Compound & Symmetry & Method & Cell volume per atom [A^3/atom] \\
\hline
Ga2AlIn2Sb5 & R3m & r2SCAN+SOC & 31 \\
AuMo$_2$ & Fmmm & hybrid DFT (HSE06) & 16 \\